Calculated properties

We ran r2SCAN on Fe$_3$RuAl$_8$ (P4$_2$/mnm, tetragonal) and found that its shear modulus is 122.6 GPa and its elastic modulus is 283 GPa.
We ran r2SCAN+rVV10 on La$_2$Th$_3$ (R$\bar{3}$m, rhombohedral) and found that its shear modulus is 29.7 GPa and its elastic modulus is 71.5 GPa.
We ran r2SCAN on calcium carbide (P$\bar{1}$, triclinic) and found that its shear modulus is 34 GPa and its elastic modulus is 88 GPa.
We ran r2SCAN on Ga$_4$As$_3$N (P$\bar{4}$3m, cubic) and found that its shear modulus is 52 GPa and its elastic modulus is 130 GPa.
We ran r2SCAN on Ni2Co2SeS7 (Pm) and found that its shear modulus is 66 GPa and its elastic modulus is 162 GPa.
When CsNdTe$_4$ (P4/nbm, tetragonal) is calculated with r2SCAN+rVV10, the shear modulus is 17 GPa and the elastic modulus is 43 GPa.
When cobalt ditelluride (Pa$\bar{3}$, cubic) is calculated with r2SCAN, the shear modulus is 50 GPa and the elastic modulus is 121 GPa.
We ran r2SCAN on Ta2Ru3 (P-1) and found that its shear modulus is 101 GPa and its elastic modulus is 270 GPa.
When FeRuIr (P3m1, trigonal) is calculated with r2SCAN, the shear modulus is 148 GPa and the elastic modulus is 376 GPa.
We ran r2SCAN on Ta$_6$NbBi (Pmm2, orthorhombic) and found that its shear modulus is 94 GPa and its elastic modulus is 241 GPa.
When Ni3V2O8 (Cmce) is calculated with r2SCAN+U, the shear modulus is 71 GPa and the elastic modulus is 182 GPa.
When Fe$_2$Ti$_2$O$_7$ (C2/m, monoclinic) is calculated with r2SCAN+U, the shear modulus is 82 GPa and the elastic modulus is 217 GPa.